DFT results

1. Lu3ScHfN4 [Cm], +4.5% shear strain between [010] and [100]: PET-OMat-S (machine-learned potential) strain-induced change in total energy 9.633 meV per atom, τ_shear 4.694 GPa
2. B2 AlIr, (111)-plane biaxial strain: +0.75%: DFT (PBEsol) strain-induced change in total energy 2.239 meV per atom, half-trace of the in-plane stress tensor (compression negative) 3.497 GPa